## KTlZnCl6 (space group P312)
r²SCAN+rVV10 results
occupied Zn 3d band centre relative to the VBM: -4.59 eV
Cl 3p PDOS per atom integrated over occupied states: 5.5
occupied Cl 3p band centre relative to the VBM: -1.14 eV

## HgNpSnCl6 (space group P312)
r²SCAN+rVV10 results
occupied Sn 5s band centre relative to the VBM: -5.23 eV
Sn 5p PDOS per atom integrated over occupied states: 1.2
Cl 3p PDOS per atom integrated over occupied states: 5.3
occupied Cl 3p band centre relative to the VBM: -3.44 eV

## CsRb2AlSb2 (space group Ibam)
r²SCAN+rVV10 results
occupied Sb 5s band centre relative to the VBM: -8.26 eV
Sb 5p PDOS per atom integrated over occupied states: 4.3
occupied Sb 5p band centre relative to the VBM: -1.30 eV

## SrLaSbTe (space group R3m)
r²SCAN+rVV10 results
occupied Sb 5p band centre relative to the VBM: -0.98 eV
Te 5s PDOS per atom integrated over occupied states: 1.7
occupied Te 5s band centre relative to the VBM: -10.70 eV
Te 5p PDOS per atom integrated over occupied states: 5.0
occupied Te 5p band centre relative to the VBM: -2.37 eV

## Cs3Pb2Cl7 (space group I4/mmm)
r²SCAN+rVV10 results
occupied Cl 3p band centre relative to the VBM: -2.61 eV

## Cs2NaAmBr6 (space group Fm-3m)
r²SCAN+rVV10 results
occupied Br 4p band centre relative to the VBM: -2.04 eV

## TlMn2Cl5 (space group Cmcm)
r²SCAN+U+rVV10 results
occupied Cl 3p band centre relative to the VBM: -2.37 eV

## RbYVCl6 (space group P-31c)
r²SCAN+U+rVV10 results
occupied Cl 3p band centre relative to the VBM: -3.47 eV

## RbIn3Br6 (space group P2_1/c)
r²SCAN+rVV10 results
occupied Br 4p band centre relative to the VBM: -2.31 eV

## RbMgAcCl6 (space group P-31c)
r²SCAN+rVV10 results
occupied Cl 3p band centre relative to the VBM: -0.87 eV

## CsKZrSe3 (space group C2/c)
r²SCAN+rVV10 results
occupied Se 4p band centre relative to the VBM: -1.65 eV

## K2Cu2PuSe4 (space group C2/m)
r²SCAN+rVV10 results
occupied Pu 5f band centre relative to the VBM: -1.47 eV
Se 4p PDOS per atom integrated over occupied states: 4.8
occupied Se 4p band centre relative to the VBM: -2.87 eV

## BaTbAgTe3 (space group Cmcm)
r²SCAN+rVV10 results
occupied Te 5s band centre relative to the VBM: -10.81 eV
Te 5p PDOS per atom integrated over occupied states: 4.9
occupied Te 5p band centre relative to the VBM: -2.29 eV

## LuZn3P3 (space group P63/mmc)
r²SCAN results
occupied P 3p band centre relative to the VBM: -3.30 eV

## silver antimony diselenide (space group C2/c)
r²SCAN results
occupied Se 4p band centre relative to the VBM: -3.29 eV

## Rb2SrUS4 (space group P2/m)
r²SCAN+rVV10 results
occupied S 3p band centre relative to the VBM: -2.64 eV

## Rb2KUTe4 (space group P2/m)
r²SCAN+rVV10 results
occupied U 5f band centre relative to the VBM: -0.86 eV
Te 5s PDOS per atom integrated over occupied states: 1.7
occupied Te 5s band centre relative to the VBM: -9.86 eV
Te 5p PDOS per atom integrated over occupied states: 4.7
occupied Te 5p band centre relative to the VBM: -1.40 eV

## Sc2S2BrCl (space group Pmm2)
r²SCAN+rVV10 results
occupied Cl 3p band centre relative to the VBM: -2.71 eV

## Ce2ICl5 (space group Pm)
r²SCAN+U results
occupied Cl 3p band centre relative to the VBM: -2.87 eV

## SrLaAgSe3 (space group Pnma)
r²SCAN+rVV10 results
occupied Se 4p band centre relative to the VBM: -1.92 eV

## NaCuIn2Te4 (space group I-4)
r²SCAN+rVV10 results
occupied Te 5s band centre relative to the VBM: -10.96 eV
Te 5p PDOS per atom integrated over occupied states: 4.6
occupied Te 5p band centre relative to the VBM: -2.35 eV

## Rb3Y2CrSe6 (space group C2/m)
r²SCAN+rVV10 results
occupied Se 4p band centre relative to the VBM: -1.77 eV

## CuPt-ordered Ga2AsP (space group R3m)
r²SCAN results
occupied As 4p band centre relative to the VBM: -3.00 eV
P 3p PDOS per atom integrated over occupied states: 3.7
occupied P 3p band centre relative to the VBM: -3.33 eV

## defect stannite zinc selenogallate
r²SCAN results
occupied Se 4p band centre relative to the VBM: -2.46 eV